Simulation summary

| crystal | symmetry | case | method | calculated energy gap [eV] |
|---|---|---|---|---|
| γ-Ta2Ba4O9 | P63/m | +1.2% biaxial strain in the (0001) plane | HSEsol | 5.64 |